DFT results

Crystal, Case, Functional, Remark, ¹⁷O NMR quadrupolar coupling parameter C_Q [MHz]
low-density non-crystalline InGaZnO4 (mass density 4.75 g/cm³), "O atom (bonded to 2 In and 1 Ga at 1.91 to 2.14 Å), sample 2, generated by quenching, no defect introduced", HSE06 on r2SCAN geometries, such values missed their lab check; a learned potential made the glass, 4.29